First-principles data

formula, symmetry, case, theory, remark, result
ruthenium aluminide, "Pm-3m, cubic", "[001](110) slip, εxx = εyy = +2%, with x and y in the plane", r2SCAN, not checked against measurements; this method probably overstates the magnetism, "unstable stacking energy, atoms relaxed only perpendicular to the fault plane 1192 mJ/m²; u_max/u_slip on the γ-line, with relaxation only perpendicular to the slip plane 0.47; maximum restoring stress, relaxation along the plane normal only 16.84 GPa"
InGaZnO₄ in a low-density amorphous state at 5.53 g/cm³, -, "O atom (bonded to 2 In and 1 Ga; to 2 In and 2 Ga without the defect; 2.53 Å from the defect) at an O vacancy (charge +2; the missing O was bonded to 1 In and 2 Ga; nearest metals In at 2.1 Å, Ga at 2.6 Å, Ga at 2.6 Å, In at 3.3 Å and Zn at 3.4 Å)", LAK on r2SCAN geometries, such values missed their lab check; a learned potential made the glass, oxygen-17 quadrupolar coupling C_Q 5.02 MHz
"hydroxylated β-Ga₂O₃ substrate, (010) face, OH site density 5.8 nm^-2 (terminal) and 5.8 nm^-2 (bridging)", -, "reaction O-H* + O-GaMe2* → (O)2GaMe* + CH4 (later ligand exchange; following O-H* + GaMe3 → O-GaMe2* + CH4; the grafted Ga is bonded to one O and one OH of the surface), A = 1.37 nm² per surface cell", transition-state theory on r2SCAN+rVV10, this method missed its lab check on barriers, log10 of k in 1/s for the activated step at a temperature of 100 °C 4.6; log10 of k in 1/s for the activated step at a temperature of 200 °C 6.5; log10 of k in 1/s for the activated step at a temperature of 300 °C 7.8; log10 of k in 1/s for the activated step at a temperature of 400 °C 8.7
single gas-phase pair of neutral Ni and Zr atoms, -, "lowest electronic state found, head-on collision, vs. center-of-mass energy", scalar-relativistic r2SCAN, not checked against measurements; r2SCAN's free Zr atom has a configuration that isn't the lowest in CCSD(T), r_min(E = 1 eV) 1.627 Å; r_min(E = 3 eV) 1.556 Å; r_min(E = 10 eV) 1.415 Å; r_min(E = 30 eV) 1.234 Å; r_min(E = 100 eV) 1.005 Å
dimerized Si(100)-(2×1) surface saturated with one H atom per dimer atom, -, "reaction Si-H* + BuSH → Si-SBu* + H2 (BuSH = butanethiol), A = 1.18 nm² per cell", ωB97M-V//r2SCAN+rVV10, r2SCAN+rVV10 missed its lab check on barriers, surface reaction barrier starting from the adsorbed state 2.01 eV; transition-state energy relative to the separated reactants 1.53 eV
the gas-phase ion-pair formation e⁻ + SiF2(OEt) → SiF2⁻ + OEt⁺ (rearranged) + e⁻, -, -, r2SCAN-D4//ωB97X-D3(BJ), not checked against measurements, 0 K thermochemical threshold energy 8.91 eV
(111) SrTiO₃/CaHfO₃ perovskite SL, -, "3 and 1 cation planes in turn, stress-free, space group R3, pseudocubic axes a ≤ b ≤ c", LDA, not checked against measurements; omits the quantum motion that keeps real SrTiO3 non-polar, mean Ti polar displacement along the a axis 0.059 Å; average b-axis polar displacement of titanium atoms 0.059 Å; average c-axis polar displacement of titanium atoms 0.059 Å
the reaction Si(CH3)2* → SiCH3* + CH3* on Ru(0001), -, -, harmonic transition-state theory on optB88-vdW//rev-vdW-DF2, the same calculation in rev-vdW-DF2 missed its lab check on barriers, "log10 k_fwd (s⁻¹) at 200 °C 10.5; log10 k_fwd (s⁻¹) at 300 °C 10.9; log10 k_fwd (s⁻¹) at 400 °C 11.2; log10(k_rev/s⁻¹) at 300 °C, per site at unit coverages 6.4"
gas-phase reaction Sn(tBu)(NMe2)3 + HF → Sn(tBu)F(NMe2)2 + HNMe2, -, -, ωB97M-V//PBE0-D3(BJ), not checked against measurements; the reactants first form a complex; the barrier from the reactants' complex may be much higher, "single-step enthalpy barrier at 298 K from separated reactants -62.5 kJ mol⁻¹; ΔG^‡ at 298 K, 1 bar for one step, referenced to isolated reactants -16 kJ mol⁻¹; ΔG^‡ at 500 K, 1 bar for one step, referenced to isolated reactants 15 kJ mol⁻¹; ΔG^‡ at 700 K, 1 bar for one step, referenced to isolated reactants 47 kJ mol⁻¹"
hydroxylated α-cristobalite SiO₂(101) with 4.9 single silanols per nm², -, "reaction O-SiH(NMe2)2* + H → O-SiH(NMe2)* + HNMe2 (ligand's removal by a hydrogen atom; following O-H* + SiH(NMe2)3 → O-SiH(NMe2)2* + HNMe2; the grafted Si is bonded to one O of the surface), A = 1.63 nm² per surface cell", r2SCAN+rVV10, the saddle covers only part of the step, "zero-point energy correction to the activation energy from the adsorbed state 0.06 eV; change in the transition-state energy on including ZPE, versus separated reactants 0.12 eV"
amorphous HfO₂ with 6.7 OH/nm², -, "reaction O-H* + Hf(NMe2)4 → O-Hf(NMe2)3* + HNMe2 (Hf(NMe2)4 = tetrakis(dimethylamido)hafnium) at a full inhibitor layer of hexanethiol (bound by HexSH + OH* → C6H13S* + H2O; 4.2 per nm²), less one molecule per cell,, A = 1.19 nm² per cell", HSE06-D3(BJ)//r2SCAN+rVV10, not checked against measurements; one patch of a glass that a learned potential made, "ΔE, separated reactants → adsorbed products 0.27 eV"
"2×1-reconstructed Ge(001), otherwise Cl-terminated", -, "reaction H* + H* → H2(g) (recombinative desorption) at the two atoms of one dimer (Ge-H and Ge-H), A = 2.56 nm² per surface cell", rev-vdW-DF2//r2SCAN+rVV10, not checked against measurements, "energy change of reaction, final state = separated products 0.94 eV; ΔE_rxn (adsorbed products, before desorption) 0.84 eV; E_des (product) 0.10 eV"
the gas-phase ligand exchange NbF5 + AlI3 → NbF4I + AlFI2, -, -, collision-limit rate theory on ωB97M-V//ωB97X-D3(BJ), "not checked against measurements; no saddle was found, and the real rate may be far lower", common logarithm of an upper bound on the high-pressure-limit reaction probability per collision at 100 °C -0.8; common logarithm of an upper bound on the high-pressure-limit reaction probability per collision at 200 °C -0.5; common logarithm of an upper bound on the high-pressure-limit reaction probability per collision at 300 °C -0.3; common logarithm of an upper bound on the high-pressure-limit reaction probability per collision at 400 °C -0.2
Al(CH₃)Cl(a) → Al(CH₃)(a) + Cl(a) on the Rh(211) facet, -, -, RPBE//rev-vdW-DF2, this method puts whole depositions too far uphill, "surface reaction energy ΔE, each adsorbate in its own cell -0.67 eV"
"anatase TiO₂:Sc,Ta (1 Sc and 1 Ta at Ti sites, 8-formula-unit cell)", -, "lowest-energy configuration found, relaxed to zero stress, space group P-42m, parent anatase axes with a ≤ b", PBEsol on r2SCAN+rVV10 geometries, not checked against measurements, average a-axis dynamical effective charge of tantalum 6.07 e; mean Born effective charge Z*bb of Ta 6.07 e; mean Ta Born charge Z* parallel to the c axis 6.97 e; average a-axis dynamical effective charge of oxygen -3.13 e; mean Born effective charge Z*bb of O -3.13 e; mean O Born charge Z* parallel to the c axis -2.74 e
2H-MoTe2 (P63/mmc) with Ta on 3.12% of the Mo sites (4.1×10²⁰ cm⁻³), -, "bulk layered crystal, periodic array of neutral dopants, at the undoped r2SCAN+rVV10 lattice, no spin-orbit coupling", LAK on r2SCAN+rVV10 geometries, not checked against measurements, impurity potential seen by holes 0.13 eV from EV at a crystal momentum transfer of 0.89 Å⁻¹ (rms matrix element × V_cell) 47 eV Å³
*TaCl₅ + *AlH₂ → *TaCl₄ + *AlH₂Cl on Al-terminated Al₃Ta(110), -, -, harmonic transition-state theory on RPBE//rev-vdW-DF2, -, "log10(kf/s⁻¹) at 200 °C, per site at unit coverages 11.0; log10(kf/s⁻¹) at 300 °C, per site at unit coverages 11.3; log10(kf/s⁻¹) at 400 °C, per site at unit coverages 11.4"
"borosilicate glass (Si₃₀B₈O₇₂ model, Si:B = 15:4)", -, "one H2 molecule, lowest-energy interstitial site of one cell, centre 3.18 Å from the nearest pristine host atom, shortest contact with the host H···O 2.86 Å", rev-vdW-DF2 on r2SCAN+rVV10 geometries, not checked against measurements; the glass is a bond-switching model, "dissolution energy (referenced to the free gas, negative if favorable) -0.16 eV"
amorphous Al2O3, -, "one N2 molecule, at one cell's bottleneck, in a ring of 5 Al and 5 O atoms, centred 1.66 Å from the nearest atom of the undisturbed glass, closest contact N to Al 2.02 Å", PBE0-D3(BJ) on r2SCAN+rVV10 geometries, "not checked against measurements; a learned potential made the glass; bonds of the glass change; for the intact gas, which may also react with the glass; the gas is partly an ion, which semilocal DFT favours; a lower path may be missing", "permeation barrier (highest point on the lowest-barrier path through the glass, relative to the free gas) 5.23 eV; activation energy for diffusion, from the most stable site to the top of the easiest path through the glass 4.42 eV"
amorphous ternary oxide containing indium and gallium in a mole ratio of 1 to 5, -, "O atom (bonded to 3 Ga; 3.76 Å from the defect) at interstitial H (charge +1; as a hydroxyl; nearest metals Ga at 2.4 Å, Ga at 2.5 Å, In at 2.5 Å, Ga at 2.8 Å and Ga at 2.9 Å)", LAK on r2SCAN geometries, such values missed their lab check; a learned potential made the glass, oxygen-17 quadrupolar coupling C_Q 5.79 MHz
oxygen vacancy in amorphous In–Ga–Zn–O (In:Ga:Zn = 1:1:2), -, realization no. 7 of the 162-atom cell, HSE06 + transition-state theory with r2SCAN prefactors, a learned potential made the glass; not checked against measurements; corrected for the glass's own relaxation, "Ea from an Arrhenius fit of the defect diffusivity over 100–400 °C, charge state +2 1.46 eV; log₁₀(D₀ / cm² s⁻¹) for charge state +2, 100–400 °C -1.5"
the reaction CH3CHCH2* → CH3CHCH* + H* on Al/Co-terminated CoAl(110), -, -, harmonic transition-state theory on optB88-vdW//rev-vdW-DF2, the same calculation in rev-vdW-DF2 missed its lab check on barriers, "log10 k_fwd (s⁻¹) at 200 °C 11.1; log10 k_fwd (s⁻¹) at 300 °C 11.6; log10 k_fwd (s⁻¹) at 400 °C 11.9; log10(k_rev/s⁻¹) at 300 °C, per site at unit coverages 8.3; log10 of the fraction of gas-phase collisions with the surface that lead to reaction at 300 °C 0.0"
4H-SiC(11-20) with all other sites capped by H, -, "reaction PH3(g) → PH2* + H* (dissociative adsorption; PH2 goes to the Si atom and H to the C atom) at two bonded surface atoms (bare Si and bare C), A = 1.07 nm² per surface cell", ωB97M-V//r2SCAN+rVV10, r2SCAN+rVV10 missed its lab check on barriers, barrier height referenced to the adsorbed state 0.73 eV; transition-state energy relative to the separated reactants -0.13 eV; reverse reaction barrier 2.98 eV
wurtzite AlN with Gd on 16.7% of the cation sites, -, "stress-free, one quasi-random Al40Gd8N48 cell, single domain", r2SCAN+rVV10, this method missed its lab check, "piezoelectric charge constant d33 8.0 pm/V; piezoelectric charge constant d31 -3.6 pm/V; piezoelectric charge constant d15 -4.5 pm/V; d33,f piezo coefficient of a clamped thin film (c-axis direction) 5.24 pm/V"
bare W(110) versus amorphous Si3N4 with 4.3 NH2 and 4.3 NH per nm², -, "initial uptake of bis(cyclopentadienyl)dihydridomolybdenum after the inhibitor aniline (100 Pa; a full layer wherever it stays), precursor at 10 Pa", transition-state theory on optB88-vdW//r2SCAN+rVV10 (no better than guessing on published processes), "r2SCAN+rVV10 missed its lab check on sticking probabilities; first steps on ideal surfaces, not a film's selectivity; one patch of a glass that a learned potential made; the slab has a lower form; this approach missed its lab check on selectivity; uptake on W(110) may be too high", log10 of the ratio of the uptake rate on W(110) to that on Si₃N₄ at 150 °C 18.5
amorphous indium gallium zinc oxide with In:Ga:Zn = 10:1:1, -, -, r2SCAN, a learned potential made the glass, percentage of 3-coordinated O 36 %; percentage of 4-coordinated O 64 %; percentage of 5-coordinated O 0 %
reaction Cu(dmap)2* → Cu(dmap)* + dmap* on Al-terminated θ-CuAl2(001) precovered with 15.9 Al per nm², -, "1.83 nm² cell, dmap: 1-dimethylamino-2-propoxide", harmonic transition-state theory on r2SCAN+rVV10//rev-vdW-DF2, "the same calculation in rev-vdW-DF2 missed its lab check on clean surfaces' barriers; the surface itself rearranges; may be too fast, as any rise to the separated fragments isn't counted", log10 of the fraction of gas-phase collisions with the surface that lead to reaction at 300 °C 0.0
bare Cu(111), -, "reaction HfI4 → HfI3* + I*, 0.88 nm² cell", r2SCAN+rVV10, -, dTS(Hf–I) of the bond cleaved in the reaction 3.89 Å; lower bound on the imaginary frequency of the transition state 21 cm⁻¹; zero-point correction to the activation energy measured from the separated reactants 0.00 eV
Sc on W's site in free-standing monolayer 2H-WS2, -, -, r2SCAN+rVV10, such values missed their lab check, transition level ε(+/0) measured from the VBM -0.13 eV; transition level ε(+/0) measured down from the CBM 2.10 eV; (+1/0) charge transition level relative to the vacuum level -6.08 eV; transition level ε(0/-) measured from the VBM 0.79 eV; transition level ε(0/-) measured down from the CBM 1.18 eV; (0/-1) charge transition level relative to the vacuum level -5.16 eV
CO₂_ads on iridium (211), -, -, detailed balance with unit sticking on r2SCAN+rVV10//rev-vdW-DF2, the same calculation in rev-vdW-DF2 missed its lab check on binding energies, log10 of the desorption rate constant in s⁻¹ at 200 °C 7.4; log10 of the desorption rate constant in s⁻¹ at 300 °C 8.8; log10 of the desorption rate constant in s⁻¹ at 400 °C 9.7
gaseous Al(iBu)2, -, name: diisobutylaluminium, binary-encounter-Bethe (BEB) theory on Hartree-Fock orbitals with an ωB97M-V threshold, not checked against measurements, "k_ion (Maxwellian electrons, kBT = 2 eV) 1.3e-15 m³/s; k_ion (Maxwellian electrons, kBT = 3 eV) 7.1e-15 m³/s; k_ion (Maxwellian electrons, kBT = 5 eV) 3.8e-14 m³/s; k_ion (Maxwellian electrons, kBT = 10 eV) 1.8e-13 m³/s"
amorphous Ga-Zn oxide (Ga:Zn = 5:1), -, "O atom (bonded to 2 Ga and 1 Zn at 1.84 to 1.93 Å), defect-free, quenched sample 1", r2SCAN with semicore states, such values missed their lab check; a learned potential made the glass, oxygen-17 quadrupolar coupling C_Q 5.26 MHz